| Formula | Case | Method | Remark | Isotropic hyperfine parameter for ⁶⁹Ga [MHz] | Principal ⁶⁹Ga hyperfine coupling constant of smallest magnitude [MHz] | Intermediate-magnitude principal value of the ⁶⁹Ga hyperfine tensor [MHz] | Principal ⁶⁹Ga hyperfine coupling constant of largest magnitude [MHz] |
|---|---|---|---|---|---|---|---|
| amorphous In-Ga-Zn oxide (In:Ga:Zn = 1:4:1) | Ga atom (neighbours O at 1.87, 1.89 and 1.91 Å; nearest metal Zn at 3.00 Å; 3.12 Å from the defect) with the most spin in its sphere at an O vacancy holding one H (charge 0; as H on metal; the missing O was bonded to 3 Ga; nearest metals Ga at 1.8 Å, Ga at 2.1 Å, Ga at 2.3 Å, Zn at 2.8 Å and Ga at 3.1 Å) | HSE06 on r²SCAN geometries | not checked against measurements; a learned potential made the glass; this method's Ga and In couplings were 30 to 70% too small in two measured radicals; the isotropic part lacks core polarization; this form is never the stable one in HSE06 | 4409 | 4326 | 4327 | 4572 |
| a-GaZnO (Ga:Zn = 5:1) | Ga atom (neighbours O at 1.79, 1.87 and 1.94 Å; nearest metal Ga at 3.01 Å; 1.7 Å from the defect) at an O vacancy (charge +1; the missing O was bonded to 3 Ga; nearest metals Ga at 1.5 Å, Ga at 1.7 Å, Ga at 3.0 Å, Ga at 3.2 Å and Ga at 3.6 Å) | HSE06 on r²SCAN geometries | not checked against measurements; a learned potential made the glass; this method's Ga and In couplings were 30 to 70% too small in two measured radicals; the isotropic part lacks core polarization; this form is never the stable one in HSE06 | 762 | 710 | 716 | 860 |
| a-InGaZnO (In:Ga:Zn = 1:3:6) | Ga atom (neighbours O at 1.81, 1.83, 1.86 and 1.94 Å; nearest metal Zn at 3.17 Å; 5.26 Å from the defect) at an O vacancy holding one H (charge 0; as H on metal; the missing O was bonded to 1 Ga and 3 Zn; nearest metals Zn at 1.8 Å, Zn at 2.0 Å, Ga at 2.2 Å, Zn at 2.5 Å and Zn at 3.2 Å) | HSE06 on r²SCAN geometries | not checked against measurements; a learned potential made the glass; this method's Ga and In couplings were 30 to 70% too small in two measured radicals; the isotropic part lacks core polarization; this form is never the stable one in HSE06 | 140 | 132 | 132 | 155 |
| a-InGaZnO (In:Ga:Zn = 2:3:1) | Ga atom (neighbours O at 1.83, 1.84 and 1.90 Å; nearest metal Zn at 2.91 Å; 1.83 Å from the defect) with the most spin in its sphere at an O vacancy (charge +1; the missing O was bonded to 1 In and 2 Ga; nearest metals Ga at 1.8 Å, In at 2.0 Å, Ga at 2.2 Å, Zn at 3.0 Å and In at 3.2 Å) | HSE06 on r²SCAN geometries | not checked against measurements; a learned potential made the glass; this method's Ga and In couplings were 30 to 70% too small in two measured radicals; the isotropic part lacks core polarization; this form is never the stable one in HSE06 | 1282 | 1213 | 1218 | 1414 |